DFT results

r²SCAN+rVV10 predicts that C6H4N2Se (P21/c, #14) has a C 2p electron count per atom (filled states) of 2.7, a mean energy of the filled carbon 2p states measured from the valence band edge of -4.70 eV, a H 1s electron count per atom (filled states) of 0.7, a mean energy of the filled hydrogen 1s states measured from the valence band edge of -5.90 eV, a N 2p electron count per atom (filled states) of 3.5 and a mean energy of the filled nitrogen 2p states measured from the valence band edge of -3.27 eV. r2SCAN predicts that MnPd5Sn (P4/mmm) has a Sn 5p electron count per atom (filled states) of 2.5 and a centre of gravity of the occupied Sn 5p states with respect to the Fermi energy of -3.35 eV. r²SCAN+rVV10 predicts that C18H4CuF10N2O4 (P-1, #2) has a Cu 3d electron count per atom (filled states) of 9.3, a mean energy of the filled copper 3d states measured from the valence band edge of -2.06 eV, a C 2p electron count per atom (filled states) of 2.3, a mean energy of the filled carbon 2p states measured from the valence band edge of -5.91 eV, an O 2p electron count per atom (filled states) of 4.7 and a mean energy of the filled oxygen 2p states measured from the valence band edge of -3.55 eV. r2SCAN predicts that intermetallic ZrNi6In (P4/mmm, #123) has an In 5p electron count per atom (filled states) of 2.5 and a centre of gravity of the occupied In 5p states with respect to the Fermi energy of -4.02 eV. r2SCAN gives intermetallic EuPdGa3 (Cmcm, #63) a Eu 5d electron count per atom (filled states) of 1.7, a centre of gravity of the occupied Eu 5d states with respect to the Fermi energy of -2.92 eV, a Eu 4f electron count per atom (filled states) of 6.8, a centre of gravity of the occupied Eu 4f states with respect to the Fermi energy of -0.34 eV, a Pd 4d electron count per atom (filled states) of 9.2 and a centre of gravity of the occupied Pd 4d states with respect to the Fermi energy of -3.47 eV. r2SCAN predicts that AgMnTeO6 (P-31c) has an Ag 4d electron count per atom (filled states) of 9.4, a centre of gravity of the occupied Ag 4d states with respect to the Fermi energy of -2.68 eV, a Mn 3d electron count per atom (filled states) of 4.8, a centre of gravity of the occupied Mn 3d states with respect to the Fermi energy of -3.65 eV, a Te 5s electron count per atom (filled states) of 0.7 and a centre of gravity of the occupied Te 5s states with respect to the Fermi energy of -10.16 eV. r²SCAN+rVV10 predicts that C12H11NO2S2 (P-1) has a C 2p electron count per atom (filled states) of 2.7, a mean energy of the filled carbon 2p states measured from the valence band edge of -5.59 eV, a H 1s electron count per atom (filled states) of 0.7, a mean energy of the filled hydrogen 1s states measured from the valence band edge of -6.12 eV, an O 2p electron count per atom (filled states) of 4.3 and a mean energy of the filled oxygen 2p states measured from the valence band edge of -5.60 eV. r2SCAN gives LaOsGe3 (I4mm) a Ge 4s electron count per atom (filled states) of 1.4, a centre of gravity of the occupied Ge 4s states with respect to the Fermi energy of -8.61 eV, a Ge 4p electron count per atom (filled states) of 2.6 and a centre of gravity of the occupied Ge 4p states with respect to the Fermi energy of -3.30 eV. r²SCAN+rVV10 predicts that Nb2TiTe4Se2 (R3m, #160) has a Te 5p electron count per atom (filled states) of 4.1, a centre of gravity of the occupied Te 5p states with respect to the Fermi energy of -2.69 eV, a Se 4p electron count per atom (filled states) of 4.5 and a centre of gravity of the occupied Se 4p states with respect to the Fermi energy of -2.96 eV. r2SCAN gives intermetallic ZrZn2In (P4/mmm, #123) a Zr 4d electron count per atom (filled states) of 3.7, a centre of gravity of the occupied Zr 4d states with respect to the Fermi energy of -1.70 eV, a Zn 3d electron count per atom (filled states) of 9.9, a centre of gravity of the occupied Zn 3d states with respect to the Fermi energy of -7.24 eV, an In 5s electron count per atom (filled states) of 1.3 and a centre of gravity of the occupied In 5s states with respect to the Fermi energy of -5.99 eV. r²SCAN+U predicts that AgZnCo2F8 (silver zinc cobalt fluoride) (Cmmm, #65) has a F 2p electron count per atom (filled states) of 5.7 and a mean energy of the filled fluorine 2p states measured from the valence band edge of -4.02 eV. r2SCAN gives La2Mg2Rh4B (lanthanum magnesium rhodium boride) (I4/mmm, #139) a B 2p electron count per atom (filled states) of 2.6 and a centre of gravity of the occupied B 2p states with respect to the Fermi energy of -4.23 eV.